{"compound": "Zr4S5O3", "space_group": "Pm", "method": "SevenNet-l3i5 (machine-learned potential)", "remark": "doubtful: the cell and its end members may not have kept one structure", "enthalpy of mixing ΔH_mix from the Pnma end members ZrO2 and ZrS2 [meV per atom]": 86.57}